Calculated properties

When a two-dimensional (2D) nanosheet of CdI2-type SiS₂ (layer count 2) is calculated with r2SCAN+D3(BJ), the cleavage energy is 0.34 J/m^2. When a (110) slab of Pd₂AgSn in No. 225 (4.5 Å thick film) is calculated with r2SCAN+SOC, the specific surface energy is 0.97 J/m^2. When titanium substituting for niobium (site 1 of 2) in ZrNb₂VN₄ in No. 25 (1 of 8 replaced) is calculated with DFT-PBEsol, the energy of substitution is -1.00 eV. When a neutral platinum-site vacancy in Fr₂PtH₄ in No. 139 (28-atom cell, chemical potentials of the pure elements) is calculated with r2SCAN+rVV10, the E_form is 4.89 eV. When chromium substituting for vanadium in VWMoRu in No. 216 (1 of 8 replaced) is calculated with DFT (r2SCAN), the unit cell dimension a is 6.162 Å, the average distance from the impurity site to the 8 nearest atoms is 2.707 Å and the per-atom volume change ΔV/V0 is 0.273 %. We ran r2SCAN+D4 on Ag₃BiO₄ in No. 218 and found that its calculated Eg is 0.00 eV. When a (100) slab of ScHfTaO₆ in No. 102 (4.8 Å thick film) is calculated with hybrid DFT (HSE06), the calculated direct band gap is 5.667 eV. When rubidium substituting for barium in BaFeO₃ in No. 221 (1 of 7 replaced) is calculated with DFT-PBEsol, the electronic density of states near the Fermi level (within about 0.4 eV) is 0.264 states/eV per atom, the spin polarization near the Fermi level is -15.40 %, the net spin magnetization integrated over the cell is 24.55 μB and the maximum site-projected spin moment is 2.793 μB. We ran DFT (LDA) on a (110) slab of ScZr₄N₅ in No. 87 (15.2 Å thick film) (remark: doubtful: it includes the strain energy of another functional's geometry) and found that its specific surface energy is 2.61 J/m^2. When a (112̄0) slab of RbAmO₂F₂ in No. 166 (8.5 Å thick film) is calculated with DFT (r2SCAN), the conduction band minimum below the vacuum level is 3.24 eV. When a (101̄0) slab of PtNi₅ in No. 164 (4.4 Å thick film) is calculated with DFT (r2SCAN), the mean NN distance is 2.386 Å, the film thickness measured between the outermost atomic centers is 3.304 Å and the separation of the closest pair of atoms is 2.335 Å. We ran SevenNet-l3i5+D3(BJ) (machine-learned potential) on a neutral indium-site vacancy (next to 4 P) in In₄P₃As in No. 115 (32-atom cell, chemical potentials of the pure elements) and found that its E_form is 2.93 eV. When a neutral calcium antisite on the gallium site (site 2 of 3) in Ca₅Ga₃ in No. 69 (32-atom host supercell) is calculated with r2SCAN+SOC (remark: doubtful: the average over energy may be far from the value at the Fermi level itself, and can even change the other way), the electronic density of states near the Fermi level (within about 0.4 eV) is 0.722 states/eV per atom. We ran hybrid DFT (HSE06) on In₆N₃PAs₂ in No. 156 and found that its electronic density of states near the Fermi level (within about 0.4 eV) is 0.090 states/eV per atom. When a neutral Zr interstitial in HfZr2Cu in P4/mmm (32-atom cell, from the pure elements) is calculated with DFT (r2SCAN), the E_form is 3.56 eV. We ran DFT (r2SCAN) on a (001) slab of BaPdSn in No. 198 (7.1 Å thick film) (remark: doubtful: it includes the strain energy of another functional's geometry) and found that its specific surface energy is 0.77 J/m^2. We ran DFT (r2SCAN) on a neutral In vacancy (site 2 of 3) in In6P5As in C2 (36-atom cell) and found that its mean outward displacement of first-shell atoms from the defect site is -0.267 Å and its largest host-atom relaxation distance is 0.432 Å. When the (10-10) surface of TiNb2C in P63/mmc (5.3 Å film) is calculated with HISS, the WF is 3.61 eV. When a (112̄0) slab of CaCuSb in No. 194 (4.4 Å thick film) is calculated with hybrid DFT (HSE06), the calculated direct band gap is 1.642 eV. We ran r2SCAN+SOC on ScPd3Au3 in R-3 and found that its electronic density of states near the Fermi level (within about 0.4 eV) is 0.458 states/eV per atom. When a neutral tin-site vacancy (next to 5 S and 1 Te) in a sheet of Sn₂S₃Te (36-atom cell, chemical potentials of the pure elements) is calculated with hybrid DFT (HSE06) (remark: doubtful: it includes the strain energy of another functional's geometry), the E_form is 2.27 eV. We ran DFT (r2SCAN) on lithium at a substitutional site in 2H-Ag (4.17% Li-doped) (remark: doubtful) and found that its electronic density of states near the Fermi level (within about 0.4 eV) is 0.230 states/eV per atom. We ran GAM on a neutral cadmium-site vacancy (site 2 of 3) in Cd₃Zn₄O₇ in No. 160 (42-atom host supercell) and found that its maximum site-projected spin moment is 0.452 μB. When HfTa₄VC₄ in No. 10 is calculated with DFT (LDA), the electronic density of states near the Fermi level (within about 0.4 eV) is 0.332 states/eV per atom.